Crystal	Space group	System	Method	Result
Ba2LaSbO6	C2/m	at 3 GPa	PBEsol	first-shell La bond distance (max.) 2.329 Å; (V − V0)/V0 -2.210 %
Hf2ZrTiO8	No. 6	under biaxial strain of -3% in the (001) plane	PBEsol	energy difference ΔE with respect to the unstrained lattice 14.84 meV per atom; mean in-plane normal stress in the tension-positive convention -7.240 GPa
Cs2CoS2	Ibam	-	PBEsol	ΔHf -0.79 eV/atom
MoN	No. 194	under biaxial strain of +3% in the (0001) plane	PBE	out-of-plane strain normal to (0001) -1.601 %